Simulation summary

Q: What does a collision-limit estimate on r2SCAN-D4//PBE0-D3(BJ) with Lindemann falloff give for the gas-phase reaction cyclo[CH(CH2CH3)CH2CH2CH2CH2] → cyclo[CH2CH2CH2CH2CH] + C2H5 (remark: not checked against measurements)?
A: The log10 of an upper bound on the rate constant in s⁻¹ (300 °C, in 100 Pa of N2) is -8.0.

Task: estimate the r2SCAN+rVV10 on rev-vdW-DF2 geometries result for single lead adatom on suspended monolayer TaS2 (1H polytype) without defects (remark: not checked against measurements; noisy, as this method makes the sheet falsely magnetic).
Answer: barrier to pass through the sheet from where it lands 6.68 eV

Q: What does transition-state theory on optB88-vdW//r2SCAN+rVV10 give for the reaction [C4H10O3Si]H* + HfCp(NMe2)3 → [C4H10O3Si]Hf(C5H5)(NMe2)2* + HNMe2 (HfCp(NMe2)3 = (cyclopentadienyl)tris(dimethylamido)hafnium) at a full inhibitor layer of butyltrihydroxysilane (bound by Si(nBu)(OH)3 + OH* → SiC4H11O3* + H2O; 4.2 per nm²), less one molecule per cell, on OH-terminated amorphous HfO2 (6.7 OH nm⁻²) (1.19 nm² slab cell, gas phase at 10 Pa) (remark: not checked against measurements; an unconfirmed saddle; one patch of a glass that a learned potential made; the reference layer relaxed to a lower form; with estimated vibrations)?
A: The Arrhenius activation energy of the reaction from the adsorbed state (250 °C) is 0.11 eV, the log10 of the rate constant of the reaction from the adsorbed state in s⁻¹ (250 °C) is 9.9, the log10 of the reverse rate constant in s⁻¹ (250 °C) is 8.5 and the log10 of the reaction probability per collision (250 °C) is -0.1.

Task: estimate the LAK on r2SCAN geometries result for an In atom (bonded to 7 O; to 6 O without the defect; 3.90 Å from the defect) at an O vacancy holding one H (charge -1; as H on metal; the missing O was bonded to 3 In; nearest metals In at 2.1 Å, In at 2.2 Å, In at 2.4 Å, Ga at 2.9 Å and In at 3.5 Å) in a-InGaZnO (In:Ga:Zn = 10:1:1) (remark: such values missed their lab check, which had only other elements; a learned potential made the glass; it may ionize in a larger cell; metals trap two of the electrons, and in HSE06 such forms are almost never as stable as charge +1; includes a lasting rearrangement of the glass).
Answer: quadrupole coupling C_Q of ¹¹⁵In 135 MHz

Task: estimate the r2SCAN+rVV10 result for Ni_3/h-BN monolayer (not reacted with the substrate) (remark: this method missed its lab check).
Answer: energy of the heaped or upright form less the flat-lying form -0.62 eV

Q: What does r²SCAN give for beryllium-doped Hf0.5Zr0.5O2 in the polar Pca2_1 phase, Be on 9.38% of cation sites with compensating V_O on 4.69% of O sites (fully relaxed, single Zr15Hf14Be3O61 SQS)?
A: The mean static permittivity (at fixed strain) is 23.0, the static permittivity along the long axis a (at fixed strain) is 21.4, the static permittivity along b (at fixed strain) is 22.9 and the static permittivity along the polar axis c (at fixed strain) is 24.7.

Q: What does HISS give for amorphous indium zinc oxide (In:Zn = 1:3) with self-trapped holes forming a peroxide defect of charge +2 (Fermi level at the conduction band minimum, against the perfect film) (remark: a learned potential made the glass; not checked against measurements, and a related check on crystals missed)?
A: The standard deviation over sites at the top of the valence band of the formation energy (charge +2) is 0.55 eV.

Task: estimate the ωB97M-V/C-PCM//B3LYP-D4 result for neutral Si–N hydrolysis of Si(NHSiH3)2F-NHSiH3 (Si3N4 cluster model) in water (pure water, 3 explicit water molecules added, via the associative pathway) (remark: this method missed its lab check).
Answer: Gibbs energy of the reactant complex relative to the separated reactants (25 °C) 25.9 kJ/mol, Gibbs energy of the first transition state relative to the separated reactants (Si-O forms, 25 °C) 45.5 kJ/mol, Gibbs energy of the first intermediate relative to the separated reactants (adduct, 25 °C) 39.9 kJ/mol, Gibbs energy of the second transition state relative to the separated reactants (3 H transfers, 25 °C) 76.4 kJ/mol, Gibbs energy of the second intermediate relative to the separated reactants (adduct, 25 °C) 20.6 kJ/mol and Gibbs energy of the third transition state relative to the separated reactants (Si-N breaks, 25 °C) 18.1 kJ/mol

Task: estimate the optB88-vdW//r2SCAN+rVV10 result for an inhibitor layer of p-toluidine (bound by toluidine → C7H8N* + ½ H2) on bare Ru(0001) (1.57 nm² cell) (remark: r2SCAN+rVV10 missed its lab check on layers' densities and losses).
Answer: reaction energy per added molecule (from 0 to 0.6 per nm²) -2.37 eV, reaction energy per added molecule (from 0.6 to 1.3 per nm²) -2.24 eV, reaction energy per added molecule (from 1.3 to 1.9 per nm²) -2.18 eV and reaction energy per added molecule (from 1.9 to 2.5 per nm²) -0.24 eV

Task: estimate the CCSD(T)//ωB97X-D3(BJ) result for the gas-phase ion-pair formation e⁻ + GaCl3(C2H4) → GaCl2(C2H4)⁺ + Cl⁻ + e⁻ (remark: not checked against measurements).
Answer: thermochemical threshold energy at 0 K 7.74 eV

Q: What does ωB97M-V//ωB97X-D3(BJ) give for gaseous CoMe(CO)2⁺ (cation of: dicarbonyl(methyl)cobalt) (remark: a ground state's spin is unsure)?
A: The ground-state spin multiplicity is 2.

Q: What does r2SCAN-D4/SMD//B3LYP-D4 give for the oxidation of the Si-Ge bond in the SiGe cluster model Si(GeH3)3-GeH3 by aqueous peracetic acid (3 additional explicit water molecules, 1 M etchant, single-step oxidation) (remark: this method missed its lab check; ωB97M-V's barriers for Ge and SiGe are far above those from measured etch rates)?
A: The Gibbs energy barrier at 25 °C (largest rise from the reactants or any minimum reached first) is 89.2 kJ/mol and the log10 of the Eyring rate per bond in s⁻¹ (25 °C, 1 mol/L of etchant) is -2.8.

Q: What does rev-vdW-DF2 give for V7Al45 in C2/m, #12?
A: The volume is 16.1 Å³ per atom.

Task: estimate the PBEsol ΔSCF on r2SCAN+rVV10 geometries result for a Cl atom (bonded to Al, and to Si of the surface) of intact adsorbed AlMe2Cl on pristine p(2×2)-reconstructed Si(100) with buckled dimers (coverage 0.85 × 10¹⁴ cm⁻²) (remark: its lab check passed, but had no case like this; partly dissociated, with a bond stretched by over 18%; at best metastable, as a reacted form is lower).
Answer: core-level Cl 2p3/2 binding energy (from the vacuum level of the adsorbate-free surface, calibrated to one measured line) 204.52 eV

Task: estimate the PBE0-D3(BJ)/SMD//B3LYP-D4 result for the aqueous oxidation of the Si-Si bond of SiH2-SiH2 in the ring SiH2(SiH2)3 (a cluster model of amorphous silicon) by peracetic acid (3 further explicit waters, etchant at 1 mol/L, multistep oxidation) (remark: this method missed its lab check).
Answer: Gibbs energy of the reactant complex relative to the separated reactants (25 °C) 28.6 kJ/mol, Gibbs energy of the intermediate relative to the separated reactants (with the bond whole, 25 °C) 74.8 kJ/mol, Gibbs energy of the second transition state relative to the separated reactants (Si-O forms, Si-Si breaks, O-O breaks and 2 H transfers, 25 °C) 80.6 kJ/mol and Gibbs energy of the product complex relative to the separated reactants (25 °C) -483.8 kJ/mol

Q: What does GGA-PBEsol give for P42/nmc tetragonal Hf0.5Zr0.5O2, Zn on 9.38% of cation sites, compensating O vacancies on 4.69% of O sites (fully relaxed, single Zr15Hf14Zn3O61 SQS) (remark: not checked against measurements; the tetragonal cell is distorted, and is tetragonal only on average)?
A: The mean optical permittivity is 5.21.

Task: estimate the B2GP-PLYP-D3(BJ)//ωB97X-D3(BJ) result for gaseous ZrCl3(OSiMe3) (name: trichloro(trimethylsiloxo)zirconium) (remark: not checked against measurements).
Answer: vertical ionization energy 10.71 eV, adiabatic ionization energy 9.58 eV, vertical electron affinity 0.16 eV, adiabatic electron affinity 1.00 eV and anion vertical detachment energy 1.92 eV

Task: estimate the r2SCAN with half a core hole result for an O atom (neighbours Zn at 1.96 Å (which has 4 O), In at 2.10 Å (6 O), In at 2.11 Å (6 O), Zn at 2.25 Å (5 O)) in InGaZnO4 in the amorphous phase (quenched structure 8, no defects, broadening of 1 eV, energy axis shifted so the ZnO peak matches experiment) (remark: not checked against measurements; a learned potential made the glass).
Answer: peak cross-section of the O K-edge absorption (1st of 4 peaks) 1.02 Mb, peak cross-section of the O K-edge absorption (2nd of 4 peaks) 0.82 Mb, peak cross-section of the O K-edge absorption (3rd of 4 peaks) 0.79 Mb and peak cross-section of the O K-edge absorption (4th of 4 peaks) 0.54 Mb

Q: What does RPBE give for O at the asymmetric 60° grain boundary (-9 3 4)/(-5 -1 20) in C11b MoSi2 (lowest-energy configuration found, 3.32 solute atoms/nm²) (remark: not checked against measurements; the solute changed the boundary's structure; a lower structure may exist)?
A: The segregation energy from its most stable site in bulk MoSi2 (negative if bound) (mean per solute atom) is -3.18 eV.

Q: What does r2SCAN-D4//ωB97X-D3(BJ) give for the gas-phase dissociative electron attachment e⁻ + AlH2(nBu) → AlH2 + nBu⁻ (remark: not checked against measurements)?
A: The thermochemical threshold energy at 0 K is 3.22 eV.

Task: estimate the rev-vdW-DF2//r2SCAN+rVV10 result for the removal of one surface atom as AlO(g) on clean Al(100) surface after uptake of 6.3 O atoms/nm² (lateral cell area of 1.27 nm²) (remark: not checked against measurements; a rebuilt layer, which a real surface needn't reach; an upper bound).
Answer: removal energy (at the easiest site found, with any ligands taken from the surface) 6.19 eV

Task: estimate the optB88-vdW//rev-vdW-DF2 result for CH3C(CH)CH* dissociation into CH3CCH* and CH* on the Al/Rh-terminated RhAl(110) surface (remark: not checked against measurements).
Answer: reaction energy (each species adsorbed separately) 0.12 eV

Q: What does DD-RSH-CAM give for the point defect N_O in periclase (MgO) (remark: this method missed its lab check on levels)?
A: The emission width at 300 K (electron capture at charge 0) is 0.80 eV.

Q: What does scalar-relativistic ωB97M-V give for a free pair of neutral zirconium and lanthanum atoms (lowest state identified, atoms colliding head-on, vs. initial relative kinetic energy) (remark: not checked against measurements)?
A: The distance of closest approach (at 1 eV) is 1.966 Å, the distance of closest approach (at 3 eV) is 1.888 Å, the distance of closest approach (at 10 eV) is 1.728 Å, the distance of closest approach (at 30 eV) is 1.516 Å, the distance of closest approach (at 100 eV) is 1.238 Å and the distance of closest approach (at 300 eV) is 0.969 Å.

Q: What does r2SCAN ΔSCF give for H_i–H_i in tetragonal SnO (charge 0, atom: Sn with 4 O at 2.20 Å, 2.3 Å from the defect) (remark: such values missed their lab check, which had only other elements)?
A: The core-level Sn 3d binding-energy shift (relative to the perfect crystal) is -0.13 eV, the initial-state part of the Sn 3d shift (relative to the perfect crystal) is -0.20 eV and the final-state (screening) part of the Sn 3d shift (relative to the perfect crystal) is 0.07 eV.

Task: estimate the r²SCAN result for the hcp Ru(0001) / 3 atomic planes of Ta-terminated rock-salt TaN(111) / CsCl-type NiAl(110) junction (layers given from bottom to top, coincidence supercell of 21:16:11 surface cells, strain ≤ 2.9%, close-packed directions rotated by 11° then 11° from one crystal to the next) (remark: an idealized interface).
Answer: interlayer spacing (between the TaN and the upper NiAl) 2.26 Å, shortest N-Al distance (between the TaN and the upper NiAl) 3.59 Å, shortest N-Ni distance (between the TaN and the upper NiAl) 3.48 Å, shortest Ta-Al distance (between the TaN and the upper NiAl) 2.60 Å and shortest Ta-Ni distance (between the TaN and the upper NiAl) 2.46 Å

Q: What does r2SCAN-D4//ωB97X-D3(BJ) give for the gas-phase dissociative ionization e⁻ + MoCl4(OEt) → MoCl4⁺ + OEt + 2 e⁻ (remark: not checked against measurements; a structure keeps a stray imaginary mode)?
A: The thermochemical threshold energy at 0 K is 10.93 eV.

Q: What does transition-state theory on optB88-vdW//r2SCAN+rVV10 give for the reaction RuCp2 → C10H9Ru* + H* (by C-H scission, and then H2O leaves to the gas, taking the surface's OH with it; RuCp2 = bis(cyclopentadienyl)ruthenium) on w-CoO(0001) with a bridging OH density of 5.7 × 10¹⁴ cm⁻² (Co native oxide model) (1.40 nm² slab cell, gas phase at 10 Pa) (remark: not checked against measurements; this method nearly closes the oxide's gap)?
A: The Arrhenius activation energy of desorption of the gaseous product (250 °C) is 0.82 eV and the log10 of the rate constant of desorption of the gaseous product in s⁻¹ (250 °C) is 8.9.

Task: estimate the r2SCAN on r2SCAN+rVV10 geometries result for a surface O atom (bonded to 2 Zr, and to Si of the adsorbate; 0.1 Å above the adsorbate-free surface's top heavy atom) beside reacted SiH4 (split into SiH3 (on O) and H (on Zr)) on clean (-111)-oriented monoclinic ZrO2 surface (coverage 0.75 × 10¹⁴ cm⁻²) (remark: other products may be lower).
Answer: Bader charge of O (ground state) -1.50 e and Bader charge of O (with the core hole, counting its charge) -0.90 e

Task: estimate the PBEsol on HSE06 geometries result for a Si dangling bond (backed by three N) (charge 0; spin moment 1 μB; 2.3 Å into the amorphous Si3N4 from the interface; nearest its centre are Si at 0.0 Å, N at 1.7 Å and N at 1.8 Å) in a stack of SiO2 on Si3N4 (model 2) (remark: atoms' shifts narrowly missed their lab check; one small model of the interface).
Answer: initial-state Si 2p binding-energy shift caused by the defect (one atom 2.9 Å from the defect's centre) 0.00 eV, initial-state Si 2p binding-energy shift caused by the defect (one atom 3.1 Å from the defect's centre) 0.00 eV, initial-state N 1s binding-energy shift caused by the defect (one atom 3.2 Å from the defect's centre) 0.06 eV, initial-state Si 2p binding-energy shift caused by the defect (one atom 3.3 Å from the defect's centre) -0.02 eV, initial-state N 1s binding-energy shift caused by the defect (one atom 3.4 Å from the defect's centre) 0.01 eV and initial-state N 1s binding-energy shift caused by the defect (one atom 3.6 Å from the defect's centre) 0.00 eV

Task: estimate the a collision-limit estimate on PBE0-D3(BJ) result for the gas-phase reaction TeH(CF3) → TeH + CF3 (remark: not checked against measurements; spin-orbit coupling is treated only roughly).
Answer: log10 of an upper bound on the high-pressure rate constant in s⁻¹ (200 °C) -5.1, log10 of an upper bound on the high-pressure rate constant in s⁻¹ (300 °C) -1.3 and log10 of an upper bound on the high-pressure rate constant in s⁻¹ (400 °C) 1.4

Task: estimate the r2SCAN ΔSCF on r2SCAN+rVV10 geometries result for a C atom (in C2H3O2; bonded to 3 H and C) of reacted acetic acid (split into C2H3O2 (on Ga) and H (on O)) on β-Ga2O3 (010) surface without adsorbates (coverage 0.73 × 10¹⁴ cm⁻²) (remark: its lab check passed, but had no case like this; the surface is metastable, as it has a lower form; other products may be lower).
Answer: core-level C 1s binding energy (from the vacuum level of the adsorbate-free surface, calibrated to one measured line) 291.60 eV